Simulation summary

HfNbO₄ (No. 109) by r²SCAN+rVV10 -> V/N 12.2 Å³/atom
ZnAu2SnTeS3 (Cm) by r²SCAN+rVV10 -> V/N 24.3 Å³/atom